Compound, Space group, System, Theory, Result
orthorhombic ordered Cd0.25Zn0.75O, No. 31, p-type transport, HSE06 with spin–orbit coupling, "max. power factor/τ (Seebeck magnitude ≥ 100 μV/K, T = 300 K) 12 ×10¹⁰ W/(m K² s)"
Ca3Ga2N4, C2/c, electrons, HSE06 with spin–orbit coupling, "max. power factor/τ (Seebeck magnitude ≥ 100 μV/K, T = 600 K) 6.2 ×10¹⁰ W/(m K² s); max. power factor/τ (Seebeck magnitude ≥ 100 μV/K, T = 900 K) 13 ×10¹⁰ W/(m K² s)"
ZnBe2Te3, Cc, holes, r²SCAN with spin–orbit coupling, peak thermoelectric power factor per relaxation time at room temperature 5.8 ×10¹⁰ W/(m K² s); peak thermoelectric power factor per relaxation time at 600 K 17 ×10¹⁰ W/(m K² s); peak thermoelectric power factor per relaxation time at 900 K 31 ×10¹⁰ W/(m K² s)
tetragonal In2AlAs3, No. 119, electron transport, r²SCAN with spin–orbit coupling, peak thermoelectric power factor per relaxation time at room temperature 0.96 ×10¹⁰ W/(m K² s); peak thermoelectric power factor per relaxation time at 600 K 2.6 ×10¹⁰ W/(m K² s); peak thermoelectric power factor per relaxation time at 900 K 7.6 ×10¹⁰ W/(m K² s)